Computed values

Task: estimate the r2SCAN-D4/SMD//B3LYP-D4 result for the wet-chemical oxidation of the Si-Ge bond in SiGe (SiH2(OH)-GeH3 cluster) by F⁻-containing aqueous H2O2 (3 additional explicit water molecules, 1 M preassociated etchant, stepwise oxidation) (remark: this method missed its lab check).
Answer: ΔG_PC relative to isolated reactants (T = 25 °C) -440.7 kJ mol⁻¹

Q: What does DFT-r2SCAN give for cubic SrTiO3 (Pm-3m) with F on 1.23% of the O sites (6.2×10²⁰ cm⁻³) (periodic array of neutral dopants, at the undoped r2SCAN lattice, no spin-orbit coupling) (remark: not checked against measurements; forms that distort the whole host were lower)?
A: The number of conduction electrons per impurity atom is 1.

Q: What does PBEsol + Kubo-Greenwood give for randomly distributed Ge_Al substitutional defects in Ni-Al compound NiAl [Pm-3m] (11.8 defects per 100 lattice sites, i.e. 24% of the Al sublattice, static lattice, directionally averaged)?
A: The residual (zero-temperature) resistivity is 6.6 uOhm cm and the residual resistivity per unit defect concentration is 0.56 μΩ cm per % of sites.

Q: What does r2SCAN on HSE06 geometries give for a pair made of chlorine in an interstitial position and selenium on a lattice site in diamond cubic Si (charge 0, spin 1/2, about Cs symmetry, nucleus: Si with 1 Cl at 2.06 Å and 3 Si at 2.32 to 2.33 Å, 4.76 Å from the atom with the most spin) (remark: probably depends on the cell's size; sensitive to the k-mesh)?
A: The atomic spin population (Voronoi partitioning) is 0.015 electrons.

Q: What does LAK on r2SCAN geometries give for an O atom (bonded to 1 In and 3 Zn; 1.68 Å from the defect) at interstitial H (charge +1; as a hydroxyl; nearest metals Zn at 2.3 Å, Zn at 2.3 Å, Zn at 2.6 Å, In at 2.6 Å and In at 2.8 Å) in non-crystalline In-Zn oxide of metal composition In:Zn = 1:1 (remark: such values missed their lab check; a learned potential made the glass)?
A: The ¹⁷O quadrupolar coupling constant C_Q is 1.71 MHz.

Task: estimate the r2SCAN+rVV10 result for Nb_3 cluster on 1L-WS2 (lowest-energy non-flat-lying structure).
Answer: min. d(Nb–Nb), intracluster 2.29 Å, shortest bond length to surface S 2.52 Å, Q_Bader of the cluster 0.91 e, m_s of the cluster (Hirshfeld, net) 0.9 Bohr magnetons and adhesion energy of the cluster to the support, without cluster relaxation energy (positive = attractive) 2.62 eV

Task: estimate the DD-PBE0 result for a single N-for-O substitution in an amorphous oxide with cation composition In:Ga:Zn = 1:4:1 (3-fold O site, pre-defect bonds to Ga of 1.85/1.91/2.01 Å) (remark: a learned potential made the glass; not checked against measurements, and a related check on crystals missed; one site in one model; includes a lasting rearrangement of the glass).
Answer: (−/+) charge transition level below the CBM 1.24 eV

Q: What does rev-vdW-DF2//r2SCAN+rVV10 give for the reaction Cl* + H* → HCl(g) (recombinative desorption) at two top atoms that face each other across a trough (In-Cl and Sb-H) on InSb (110) surface, otherwise clean (lateral cell area of 1.80 nm²) (remark: r2SCAN+rVV10 missed its lab check on barriers)?
A: The activation energy is 0.37 eV, the reverse activation energy from the adsorbed products is 0.09 eV and the overall activation energy, largest rise from any state to a later one, with desorption included is 0.68 eV.

Q: What does RPBE ΔSCF on r2SCAN+rVV10 geometries give for a C atom (bonded to N and 3 C; C-N 1.50 Å, C-C 1.52 to 1.53 Å) of intact adsorbed Mo(NtBu)2(NMe2)2 on pristine Ru(0001) (adsorbed at an areal density of 0.63/nm²) (remark: not checked against measurements; partly dissociated, with a bond stretched by over 18%)?
A: The core-level C 1s binding-energy shift (relative to C bonded to N and 3 C in gaseous Mo(NtBu)2(NMe2)2, after adding the adsorbate-free surface's work function) is -0.44 eV.

Task: estimate the harmonic transition-state theory on rev-vdW-DF2 result for SiH2Cl2* → SiH2Cl* + Cl* on Co/Si-terminated CoSi(100) with 3.2 Me-amd per nm² (1.56 nm² cell, Me-amd: N,N'-dimethylacetamidinate) (remark: this method missed its lab check on clean surfaces' barriers; the layer has a lower arrangement that the search missed; any barrier to entering the layer is left out).
Answer: log10 of the reactive sticking probability at 300 °C, assuming no blocking by the layer -4.9

Task: estimate the r2SCAN+rVV10 result for the band of the Si-O stretch of OH bonded to Si (mixed with the bend of OH bonded to Si; motion of the slab's own bonds; the lower in wavenumber of 2 such; 2 modes per cell) at the reacting site before the step O-MoOCl3* + H2O → O-MoOCl2(OH)* + HCl (earlier: MoOCl4 binds at O-H and loses Cl as HCl) on OH-terminated α-cristobalite SiO2(101) with 4.9 single Si-OH groups per nm² (A_cell = 1.6 nm²) (remark: less sure, as it couples to atoms that were held).
Answer: relative contribution of the named vibration to the band 47 %

Task: estimate the DFT-HSE06 result for a pair made of a missing nitrogen atom and carbon replacing nitrogen in beta-Si3N4 (N sites: CN = 3 to Si, d_avg = 1.73 Å, and CN = 3 to Si, d_avg = 1.74 Å, M = 0 μB (q = +2), 1 μB (q = +1), metastable at q = +1) (remark: one charge is never the lowest (negative U); from an extrapolated curve; such barriers missed their lab check, and real ones can be far lower).
Answer: height of the crossing point above the initial-state minimum in the configuration coordinate diagram, electron capture at q = +2 0.76 eV

Q: What does optB88-vdW//rev-vdW-DF2 give for MoCp2Cl2 adsorbed on Mo(110) precovered with 9.1 O per nm² (1.75 nm² cell) (remark: the same calculation in rev-vdW-DF2 missed its lab check on clean surfaces)?
A: The E_ad (negative = bound) is -2.63 eV.

Q: What does harmonic transition-state theory on RPBE//rev-vdW-DF2 give for the reaction Ir(CH2CHCHCH2)(Cp)* → Ir(CH2CHCHCH2)* + (Cp)* on Ir(211) precovered with 7.7 CO per nm² (1.82 nm² cell) (remark: the barrier may be too high, as the path starts above the reactants' lowest state; DFT didn't follow the whole path; may be too fast, as any rise to the separated fragments isn't counted)?
A: The log10 of the reactive sticking probability at 300 °C, assuming no blocking by the layer is -37.8.

Task: estimate the r2SCAN+rVV10 result for Pca2₁ ZrO2 with 6.25% Mg on cation sites, compensated by vacancies on 3.12% of O sites (Zr30Mg2O62 SQS (one configuration), (111) film strained biaxially by 0%, collective polarization reversal, o-t-o path) (remark: this method missed its lab check; the tetragonal structure is distorted; real films switch at far lower fields).
Answer: E_c (intrinsic, max. path slope, forward) 6.2 MV/cm and ideal coercive field from the steepest point of the switching energy profile, backward 4.9 MV/cm

Q: What does HSE06 ΔSCF on r2SCAN+rVV10 geometries give for a W atom (bonded to 6 F, and to N of the surface) of intact adsorbed WF6 on bare (10-10) face of GaN (adsorbed at an areal density of 1.01/nm²) (remark: not checked against measurements; partly dissociated, with a bond stretched by over 18%; less sure, as electrons probably drifted into a level that the hole pulls down; less sure for a transition metal in a compound)?
A: The W 4f7/2 core-level shift with respect to W bound to 6 F atoms in gaseous WF6 is -4.56 eV.

Task: estimate the LAK on r2SCAN geometries result for an O atom (bonded to 3 In and 1 Zn; 3.26 Å from the defect) at an O vacancy (charge +2; the missing O was bonded to 4 In; nearest metals In at 2.3 Å, In at 2.7 Å, In at 2.7 Å, In at 2.9 Å and In at 3.5 Å) in amorphous In-Zn oxide (In:Zn = 5:1) (remark: such values missed their lab check; a learned potential made the glass; includes a lasting rearrangement of the glass).
Answer: ¹⁷O quadrupolar coupling constant C_Q -2.68 MHz

Q: What does DFT-PBEsol give for F grain-boundary diffusion in fcc Cu along the Σ5 (310)[001] symmetric tilt boundary (remark: the same calculation in r2SCAN missed its lab check)?
A: The diffusion activation energy along [001], including any defect formation is 0.49 eV, the diffusion activation energy along [1-30], including any defect formation is 1.04 eV, the activation energy difference relative to bulk diffusion, along the easiest direction is -0.72 eV and the activation energy of the triple product sδD_gb minus that of bulk diffusion (easiest direction) is -1.73 eV.

Q: What does PBEsol on r2SCAN geometries give for interstitial chromium diffusion in MoP (molybdenum phosphide) [P-6m2]?
A: The Cr magnetic moment at the saddle point is 0 Bohr magnetons.

Task: estimate the DFT-r2SCAN result for nickel replacing germanium in rutile GeO2 [P4_2/mnm] (total spin moment of 0 μB in the 0 charge state and 1 μB in the -1 charge state) (remark: such energies were too low in their lab check).
Answer: vertical PL energy, conduction band electron captured by the defect at q = 0 0.74 eV, vertical optical transition energy for electron ionization at q = -1 2.45 eV, vertical emission energy for radiative capture of a hole by the defect in charge state -1 0.06 eV and vertical valence-band-to-defect transition energy, initial charge 0 1.76 eV

Task: estimate the DFT-PBEsol result for the band of the antisymmetric deformation of CH3 bonded to N (mixed with the umbrella of CH3 bonded to N; the higher in wavenumber of 2 such; 2 modes per cell) at the reacting site after the step SiMe3(NMe2) → SiMe3* + NMe2* on bare monoclinic ZrO2 (-111) slab (A_cell = 1.3 nm²) (remark: such values missed their lab check in r2SCAN+rVV10; the product may have lower forms).
Answer: intensity-weighted average harmonic wavenumber 1465 cm⁻¹

Q: What does DFT-r2SCAN give for an O atom (bonded to 2 In and 2 Ga; to 1 In and 2 Ga without the defect; 2.95 Å from the defect) at an O vacancy holding one H (charge -1; as H on metal; the missing O was bonded to 3 In; nearest metals In at 1.8 Å, In at 2.3 Å, In at 2.5 Å, Zn at 2.9 Å and Ga at 3.0 Å) in amorphous mixed oxide of indium, gallium and zinc in the atomic proportions 2:3:1 (remark: not checked against measurements; a learned potential made the glass; metals trap two of the electrons, and in HSE06 such forms are almost never as stable as charge +1; without the cell's charged background, about 0.2 eV higher per unit of positive charge; with the core hole its sign may differ)?
A: The initial-state O 1s core-level shift (CLS) from the mean O binding energy in the defect-free film is -0.18 eV and the initial-state O 1s core-level shift (CLS) from the same atom's binding energy in the pristine structure is 0.26 eV.

Task: estimate the DFT-HSE06 result for a regular As-As bond with added NH near the interface of Al2O3 on As-terminated GaAs(001) (1.0 Å into the GaAs from its upper (001) interface with Al2O3, arsenic-terminated (interface 1)) (remark: one site in one model; the passivant doesn't stay bonded at the defect; this method missed its lab check).
Answer: A_iso(75As) of the atom with the highest spin population, q = -1 318.5 MHz

Task: estimate the DFT-HSE06 result for silver replacing hafnium in HfZrO4 (hafnium zirconium oxide) [Pc] (polar orthorhombic phase, Hf and Zr in alternate (001) planes, charge -2, spin 1/2, about C1 symmetry, nucleus: O with 1 Hf at 2.06 Å, 1 Zr at 2.06 Å and 1 Ag at 2.10 Å, 2.1 Å from the atom with the most spin).
Answer: smallest-magnitude principal value of the ¹⁷O hyperfine tensor -38.4 MHz, oxygen-17 hyperfine interaction tensor eigenvalue with the middle absolute value -39.0 MHz, ¹⁷O HFC principal value A_ii (greatest in magnitude) -103 MHz and core-polarisation term of the isotropic ¹⁷O HFCC 17.7 MHz

Q: What does CCSD(T)//ωB97X-D3(BJ) give for the gas-phase dissociative ionization e⁻ + SnEt4 → SnEt3⁺ + C2H5 + 2 e⁻ (remark: not checked against measurements)?
A: The reaction threshold energy from thermochemistry at 0 K is 8.98 eV.

Q: What does PBEsol on r2SCAN geometries give for vacancy-mediated migration of platinum in Ta2N (tantalum nitride) [P-31m] (substitutional on the Ta site, paired with V_Ta) (remark: not checked against measurements; the host rearranges differently round the pair and the lone vacancy)?
A: The impurity–vacancy binding energy (positive if attractive) is 0.47 eV.

Q: What does DFT-HSE06 give for an O atom (bonded to 3 Al at 1.77 to 1.86 Å; 3.1 Å from the defect's centre; 3.0 Å into the amorphous Al2O3 from the interface at the Si face (0001) of 4H-SiC) at an O vacancy (charge +2; 2.9 Å into the amorphous Al2O3 from the interface at the Si face (0001) of 4H-SiC) in a stack of Al2O3/4H-SiC(0001) stack (remark: one small model of the interface; includes a wider rearrangement of the stack; atoms move off their sites)?
A: The IAO atomic charge of oxygen in the electronic ground state is -0.88 e.

Q: What does transition-state theory on r2SCAN+rVV10 give for Zr/Al(110) (single adatom) (remark: this method missed its lab check on barriers; the adatom is metastable, as it's lower once it enters or rearranges the surface; the prefactor is assumed, and may be tenfold off)?
A: The k_ex per path, adatom ↔ surface atom (T = 25 °C) is 1.4e+09 s⁻¹, the k_ex per path, adatom ↔ surface atom (T = 100 °C) is 6.8e+09 s⁻¹, the k_ex per path, adatom ↔ surface atom (T = 250 °C) is 4e+10 s⁻¹ and the k_ex per path, adatom ↔ surface atom (T = 400 °C) is 1.1e+11 s⁻¹.

Task: estimate the TASK on r2SCAN+rVV10 geometries result for a shorted capacitor of tetragonal (P4mm) BaTiO3 (001) between Pt(001) electrodes (17 cation planes thick, ending in BaO, fcc Pt strained to fit the film, abrupt single-domain model, with Pb in place of all the outermost cations at its top interface, polarized toward the top interface) (remark: not checked against measurements).
Answer: out-of-plane electric field E_z inside the film (negative if antiparallel to P) -0.1 MV/cm

Q: What does LAK on r2SCAN geometries give for an O atom (bonded to 3 Ga; 3.00 Å from the defect) at interstitial H (charge -1; as a hydroxyl; nearest metals Ga at 2.4 Å, Ga at 2.6 Å, Ga at 2.8 Å, Ga at 2.9 Å and Ga at 3.1 Å) in amorphous Ga-Zn oxide (Ga:Zn = 2:1) (remark: such values missed their lab check; a learned potential made the glass; metals trap two of the electrons)?
A: The ¹⁷O quadrupolar coupling constant C_Q is 5.44 MHz.

Task: estimate the HSE06 ΔSCF on r2SCAN+rVV10 geometries result for a C atom (bonded to O and Co; C-O 1.17 Å, C-Co 1.72 Å) of intact adsorbed dicobalt hexacarbonyl tert-butylacetylene on fluorinated monoclinic HfO2(-111), with 18.3 F per nm² (coverage 0.76 per nm²) (remark: its lab check passed, but had no case like this; the surface is metastable, as it has a lower form; a bond of the surface opens; less sure, as electrons probably drifted into a level that the hole pulls down).
Answer: E_B(C 1s) (adsorbate-free surface E_vac = 0, calibrated to one experimental line) 293.56 eV

Task: estimate the r2SCAN+rVV10 result for Fe_3 supported on single-layer h-BN (lowest-energy flat-lying configuration).
Answer: min. d(Fe–Fe), intracluster 2.16 Å, shortest bond length to surface N 2.13 Å, Q_Bader of the cluster 0.49 e, m_s of the cluster (Hirshfeld, net) 10.0 Bohr magnetons and adhesion energy of the cluster to the support, without cluster relaxation energy (positive = attractive) 0.95 eV